* Si(111), with one F on each top Si atom, etch step ClF(g) → Cl (on the site's own Si) + F (on the site's own Si), with the surface's Si-Si (the named bond) and Si-F parted (the first reaction of ClF near the Si-Si back bond of (*Si)3SiF), 1.15 nm² cell: transition-state theory on HSE06-D3(BJ)//r2SCAN+rVV10 with a CCSD(T) cluster correction (remark: r2SCAN+rVV10 missed its lab check on barriers; another bond may react more easily) log10 of the reaction rate per free site (s⁻¹) from the gas at 1 Torr and 25 °C -11.6, log10 of the reaction rate per free site (s⁻¹) from the gas at 1 Torr and 250 °C -5.3, log10 of the reaction rate per free site (s⁻¹) from the gas at 1 Torr and 600 °C -1.8
* H-terminated Si₀.₅Ge₀.₅(001)-(2×1) at the in-plane lattice parameter of Si (−2.0% strain), reaction SiH4(g) + H* → SiH3* + H2(g) (exchange with a surface group; the molecule's Si atom gives one of its own H atoms to the leaving group, and takes the surface's) at a surface Si atom, slab model with a 2.36 nm² lateral cell: transition-state theory on RPBE//r2SCAN+rVV10 (remark: not checked against measurements; one random arrangement of the alloy) log10 of the reaction rate per free site in s⁻¹ from the gas at 1 Torr and 400 °C -12.5, log10 of the reaction rate per free site in s⁻¹ from the gas at 1 Torr and 600 °C -8.3, log10 of the reaction rate per free site in s⁻¹ from the gas at 1 Torr and 800 °C -5.6, log10 of the reaction rate per free site in s⁻¹ from the gas at 1 Torr and 1000 °C -3.7
* α-cristobalite SiO₂(101) with single silanols (one OH per surface Si) at 4.9 per nm², reaction O-Hf(C5H5)(NMe2)2* + H2O → O-Hf(NMe2)2(OH)* + CpH (co-reactant's ligand exchange; following O-H* + HfCp(NMe2)3 → O-Hf(C5H5)(NMe2)2* + HNMe2; the grafted Hf is bonded to one O of the surface), slab model with a 1.63 nm² lateral cell: transition-state theory on HSE06-D3(BJ)//r2SCAN+rVV10 (remark: r2SCAN+rVV10 missed its lab check on barriers; a higher saddle may lie on the way) log10 of the reaction rate per free site in s⁻¹ from the gas at 1 Torr and 100 °C -2.2, log10 of the reaction rate per free site in s⁻¹ from the gas at 1 Torr and 200 °C -1.2, log10 of the reaction rate per free site in s⁻¹ from the gas at 1 Torr and 300 °C -0.6, log10 of the reaction rate per free site in s⁻¹ from the gas at 1 Torr and 400 °C -0.1, log10 of the surface reaction rate constant in s⁻¹, starting from the adsorbed state, at 100 °C -0.6, log10 of the surface reaction rate constant in s⁻¹, starting from the adsorbed state, at 200 °C 2.3
* NH₂/NH-terminated β-Si₃N₄(101̄0) (4.5 NH₂/nm², 4.5 NH/nm²), etch step (*N)3Si(NH2) + H2O(g) → (*N)3Si(OH) + NH3(g) (H2O replacing NH2), simulation box with 1.32 nm² in-plane area: transition-state theory on rev-vdW-DF2//r2SCAN+rVV10 (remark: r2SCAN+rVV10 missed its lab check on barriers) log10 of the reaction rate per free site in s⁻¹ from the gas phase at 1 Torr and 25 °C -9.5, log10 of the reaction rate per free site in s⁻¹ from the gas phase at 1 Torr and 250 °C -4.7, log10 of the reaction rate per free site in s⁻¹ from the gas phase at 1 Torr and 600 °C -2.0, log10 k (k in s⁻¹, reaction from the adsorbed state, 25 °C) -7.8, log10 k (k in s⁻¹, reaction from the adsorbed state, 250 °C) 0.6, log10 k (k in s⁻¹, reaction from the adsorbed state, 600 °C) 5.0